We ran PBEsol on r2SCAN geometries on titanium interstitial in amorphous AlN (charge state +2, E_F at midgap, averaged over the lowest-energy site of each cell) (remark: not checked against measurements; a learned potential made the glass) and found that its solution energy relative to bulk Ti is 0.06 eV and its E_sol vs. isolated Ti atom is -5.77 eV.
We ran harmonic transition-state theory on rev-vdW-DF2 on the reaction CH3CH2I* → C2H5* + I* on Ir(111) precovered with 1.9 (EtCp) per nm² (1.61 nm² cell) (remark: this method missed its lab check on clean surfaces' barriers; any barrier to entering the layer is left out; further bonds break past the saddle) and found that its log10 of the reactive sticking coefficient at 300 °C, neglecting site blocking by the layer is 0.0.
We ran HSE06 ΔSCF on r2SCAN+rVV10 geometries on a Ga atom (bonded to 3 Br, and to O of the surface) of intact adsorbed GaBr3 on (101) face of alpha-cristobalite SiO2 carrying 4.9 hydroxyls per square nanometre as single silanols (surface coverage 0.61 nm⁻²) (remark: not checked against measurements) and found that its Ga 2p3/2 binding energy shift relative to Ga bonded to 3 Br in gas-phase GaBr3 is -1.37 eV.
When the Ge(Al)–N(i) complex in aluminium nitride (charge +1, spin 1/2, about Cs symmetry, nucleus: Al with 4 N at 1.84 to 1.88 Å, 2.54 Å from the atom with the most spin, mean of 2 alike) is calculated with PBEsol on HSE06 geometries (remark: the isotropic part lacks core polarization), the isotropic component of the aluminum-27 hyperfine interaction is 53.9 MHz and the axial part b of the aluminum-27 hyperfine interaction (A∥ = A_iso + 2b) is 8.40 MHz.
When the nearest metal to an H on metal at an O vacancy holding two H (charge +2) in a-GaZnO (Ga:Zn = 5:1) is calculated with r2SCAN (remark: such values missed their lab check; a learned potential made the glass), the absolute ⁷¹Ga C_Q (mean of 8 sites where that metal is Ga) is 19.9 MHz, the ⁷¹Ga nuclear quadrupole coupling constant C_Q (smallest absolute value, 8 sites with Ga in that position) is 13.5 MHz, the ⁷¹Ga QCC magnitude (C_Q), max. of 8 sites where the metal is Ga is 33.6 MHz and the 1σ spread in the absolute ⁷¹Ga quadrupole coupling constant C_Q across 8 sites where the atom is Ga is 7.2 MHz.
When subsurface N interstitial at the Si-terminated PtSi(011) surface (lattice parameters ordered b < a < c, 1.3 atoms nm⁻² N, minimum-energy site at most 2.37 Å deep) is calculated with RPBE on rescaled rev-vdW-DF2 geometries (remark: the same calculation in rev-vdW-DF2 missed its lab check on pure metals; a whole plane shifted sideways, so it may depend on the slab's size), the absorption energy of N relative to NH3(g) − 3/2 H2(g) (negative = exothermic) is 2.36 eV.
We ran BEEF-vdW on rev-vdW-DF2 geometries on an ordered monolayer of the phosphonic acid C18H39O3P (R-PO(OH)2 → RPO3H* + ½ H2, R = octadecyl) on bare (0001) surface of θ-TaN ending in an Ta layer (packing density 3.36 molecules/nm², 1 per supercell) (remark: this kind of calculation missed its lab check; such changes were mostly too negative; a packing that reacted further is lower, so the layer may not last) and found that its coating-induced work function change is -2.93 eV.
We ran optB88-vdW//rev-vdW-DF2 on Rh(acac)(CO)2 adsorbed on Rh(211) precovered with 1.7 acac per nm² (1.78 nm² cell, acac: acetylacetonate) (remark: the same calculation in rev-vdW-DF2 missed its lab check on clean surfaces) and found that its adsorption energy E_ads (negative = bound) is -3.31 eV.
When an ordered monolayer of the phosphonic acid C18H39O3P (R-PO(OH)2 → RPO3H* + ½ H2, R = octadecyl) on clean tetragonal W2N(001) with the β-Mo2N structure (packing density 3.64 molecules/nm², 2 per supercell) is calculated with r2SCAN+rVV10 on rev-vdW-DF2 geometries (remark: this kind of calculation missed its lab check; such changes were mostly too negative), the coating-induced work function change is -1.87 eV.
When a Cl atom (bonded to Zr of the surface) of intact adsorbed Si2Cl6 on hydroxylated monoclinic ZrO2(-111) surface (4.5 bridging OH/nm²) (surface coverage 0.75 nm⁻²) is calculated with r2SCAN ΔSCF on r2SCAN+rVV10 geometries (remark: its lab check passed, but had no case like this; partly dissociated, with a bond stretched by over 18%; a bond of the surface opens), the Cl 2p3/2 core ionization energy (relative to the vacuum level of the surface with no adsorbate, calibrated using one experimental peak) is 203.15 eV.
We ran CCSD(T)//ωB97X-D3(BJ) on the gas-phase dissociative electron attachment e⁻ + GeCl3(OMe) → GeCl3 + OCH3⁻ (remark: not checked against measurements) and found that its reaction threshold energy from thermochemistry at 0 K is 2.28 eV.
We ran HSE06 on the Mg(Ga)–P(N) complex in gallium mononitride (charge 0, spin 1/2, about C3v symmetry, nucleus: N with 4 Ga at 1.95 to 1.96 Å, 3.26 Å from the atom with the most spin, mean of 3 alike) and found that its smallest-magnitude principal value of the ¹⁴N hyperfine tensor is 2.64 MHz, its intermediate-magnitude principal value of the ¹⁴N hyperfine tensor is 2.69 MHz, its ¹⁴N hyperfine A-tensor eigenvalue with the largest absolute value is 10.2 MHz and its core spin-polarisation contribution to the ¹⁴N Fermi contact term is -2.47 MHz.
When an O atom (bonded to 4 Zn; 2.69 Å from the defect) at an O vacancy holding one H (charge +1; as H on metal; the missing O was bonded to 5 Zn; nearest metals Zn at 2.1 Å, Zn at 2.1 Å, Zn at 2.4 Å, Zn at 2.4 Å and Zn at 2.8 Å) in a-GaZnO (Ga:Zn = 1:5) is calculated with HSE06 on r2SCAN geometries (remark: such values missed their lab check; a learned potential made the glass), the ¹⁷O quadrupolar coupling constant C_Q is -3.19 MHz.
When a hydroxyl's O at an O vacancy holding two H (charge +2) in amorphous In-Ga-Zn oxide (In:Ga:Zn = 3:1:1) is calculated with LAK ΔSCF on r2SCAN geometries (remark: a learned potential made the glass; without the cell's charged background, about 0.2 eV higher per unit of positive charge; some sites include a lasting rearrangement of the glass), the O 1s core-level shift (CLS) averaged over 8 sites and referenced to the mean O binding energy in the defect-free film is 1.60 eV, the minimum ΔE_B(O 1s) over 8 sites, referenced to the mean for O in the defect-free film is 0.67 eV and the highest of 8 site-resolved oxygen 1s binding-energy shifts, with the oxygen mean in the defect-free film taken as zero is 2.15 eV.
When an O atom (neighbours In at 2.09 Å (which has 5 O), In at 2.14 Å (6 O), In at 2.20 Å (6 O), In at 2.31 Å (6 O)) in a-InGaO (In:Ga = 3:1) (non-defective cell, melt-quench realization 8, spectrum broadened by 1 eV, photon energies calibrated using the experimental ZnO peak) is calculated with r2SCAN with half a core hole (remark: such values missed their lab check; a learned potential made the glass), the O K-edge XANES onset energy at σ = 0.25 Mb is 531.57 eV, the O K-edge absorption centroid position in the 528–548 eV window is 538.35 eV, the energy position of peak 1 of 3 in the O K-edge X-ray absorption near-edge structure is 533.9 eV, the energy of the 2nd of 3 maxima in the oxygen K-edge X-ray absorption spectrum is 538.9 eV and the energy of the 3rd of 3 absorption maxima at the oxygen K edge is 540.6 eV.
We ran DD-PBE0 on HSE06 geometries on the Al(C)–Be(C) complex in cubic diamond (carbon) (charge +1, spin 1, about C3v symmetry, nucleus: C with 4 C at 1.50 to 1.55 Å, 1.5 Å from the atom with the most spin, mean of 3 alike) and found that its A_iso(¹³C) is -5.51 MHz, its b(¹³C) (where A∥ = a + 2b) is 0.85 MHz and its spin density integrated over the atom's Voronoi cell is 0.004 electrons.
We ran HSE06 on the N(O)–Zn(In) complex in bixbyite diindium trioxide (space group No. 206) (charge +3, spin 1/2, on the In site with 6 O at a mean 2.19 Å, about C1 symmetry, nucleus: In with 6 O at 2.12 to 2.31 Å, 3.39 Å from the atom with the most spin) (remark: the isotropic part lacks core polarization) and found that its ¹¹⁵In isotropic hyperfine constant is 43.0 MHz and its ¹¹⁵In anisotropic HF coupling A_aniso (A∥ = A_iso + 2A_aniso) is 4.82 MHz.
When the ligand transfer F* + AlCl2(CH3) → Cl* + AlFCl(CH3), which hands Cl to a top Al atom (originally bonded to 2 O and 2 F) on F-covered amorphous Al2O3 (7.2 F atoms/nm²) (lateral cell area of 1.11 nm²) is calculated with transition-state theory on HSE06-D3(BJ)//r2SCAN+rVV10 (remark: r2SCAN+rVV10 missed its lab check on barriers; a higher saddle may lie on the way; one patch of a glass that a learned potential made; the products lie above the transition state; the surface is metastable, as it has a lower form), the lg(k/s⁻¹) at 150 °C, reactant already adsorbed is 4.2, the lg(k/s⁻¹) at 250 °C, reactant already adsorbed is 5.8 and the lg(k/s⁻¹) at 350 °C, reactant already adsorbed is 6.8.
We ran ωB97M-V//ωB97X-D3(BJ) on the gas-phase protolysis MoO2(acac)2 + H2O2 → MoO2(acac)(OOH) + Hacac (Hacac: acetylacetone (enol), acac: acetylacetonate) and found that its Eckart tunneling correction factor for the highest transition state at 100 °C is 1, its Eckart tunneling correction factor for the highest transition state at 200 °C is 1, its Eckart tunneling correction factor for the highest transition state at 300 °C is 1 and its Eckart tunneling correction factor for the highest transition state at 400 °C is 1.
We ran r2SCAN+rVV10 on the band of the antisymmetric Hf-F stretch of F bonded to two Hf (one mode per cell) on amorphous HfO2 with 6.7 F per nm² (1.2 nm² cell) (remark: not checked against measurements; one small patch, and a learned potential made the glass) and found that its surface-normal component of the infrared intensity per cell is 2.6 km/mol.
We ran binary-encounter-Bethe (BEB) theory on G0W0 levels//ωB97X-D3(BJ) on gaseous SiH2(NHtBu)2 (name: bis(tert-butylamino)silane (BTBAS)) (remark: this method missed its lab check) and found that its peak value of the total electron ionisation cross-section Q_ion is 32.7 Å².
We ran HISS on the In(Si)–O(i) complex in elemental silicon (total magnetic moment 0 μB for q = +1 and 1 μB for q = 0) (remark: this method missed its lab check) and found that its (1+/0) donor level above the valence band is 0.19 eV and its (1+/0) donor level below the conduction band is 1.23 eV.
When the cleavage of HCOOH* into HCOO* and H* on the (10-15) face of ruthenium predosed with 1.2 chd per square nanometre (1.69 nm² cell, chd: 1,3-cyclohexadiene) is calculated with optB88-vdW//rev-vdW-DF2 (remark: the same calculation in rev-vdW-DF2 missed its lab check on clean surfaces' barriers), the intrinsic activation energy of the surface step, from the adsorbed reactant is 0.31 eV and the activation energy of the reverse reaction from the separately adsorbed products is 1.60 eV.
We ran optB88-vdW//rev-vdW-DF2 on Mo(CH2CHCH2)Cp(CO)2 adsorbed on Mo(110) precovered with 11.4 O per nm² (1.75 nm² cell) (remark: the same calculation in rev-vdW-DF2 missed its lab check on clean surfaces; the layer rearranges into a higher form than its reference, and a lower one may exist; it may split as it lands; the layer has a lower arrangement that the search missed) and found that its shift in adsorption energy vs. the clean surface (positive if weaker) is 3.51 eV.